First-principles data

PBEsol ΔSCF on r2SCAN+rVV10 geometries gives a C atom (in C10H10O3Sc; bonded to H and 2 C; C-C 1.35 to 1.49 Å) of the adsorbed product of the step O-Sc(C5H5)2* + O3 → O-Sc(C5H5)(C5H5O3)* (earlier: ScCp3 binds at O-H and loses Cp as CpH) on α-cristobalite SiO2(101) with 4.9 Q³ silanols/nm² (coverage 0.61 per nm²) (remark: not checked against measurements; the product may have lower forms) a core-level C 1s binding-energy shift (relative to C bonded to H, 2 C and Sc in gaseous ScCp3) of -0.55 eV.
PBEsol ΔSCF on r2SCAN+rVV10 geometries predicts that a C atom (bonded to H and 3 F) of intact adsorbed CHF3 on bare monoclinic-phase ZrO2 (-111) substrate (coverage 0.75 per nm²) (remark: not checked against measurements; less sure, as electrons probably drifted into a level that the hole pulls down) has a C 1s core-electron binding energy shift (ΔCEBE) from C attached to H and 3 F in gaseous CHF3 of -1.30 eV.
PBEsol ΔSCF on r2SCAN+rVV10 geometries gives a C atom (bonded to 3 H and O) of intact adsorbed MeOH on pristine (0001) facet of hexagonal-phase La2O3 (coverage 0.83 per nm²) (remark: not checked against measurements; at best metastable, as a reacted form is lower; a little less sure, as it converged slowly) a C 1s XPS chemical shift from C bound to 3 H and one O in gaseous methanol of -1.44 eV.
PBEsol ΔSCF on r2SCAN+rVV10 geometries predicts that a C atom (bonded to H and 2 C; one of 2 alike) of intact adsorbed (benzene)(1,3-cyclohexadiene)ruthenium on Mo(110)-(2×1)-O (θ = 1/2, 3-fold hollow sites) (coverage 0.89 per nm²) (remark: not checked against measurements; partly dissociated, with a bond stretched by over 18%; at best metastable, as a reacted form is lower) has a core-level C 1s binding-energy shift (relative to C bonded to H, 2 C and Ru in gaseous Ru(C6H6)(chd), a mean over 6 such atoms, after adding the adsorbate-free surface's work function) of -1.36 eV.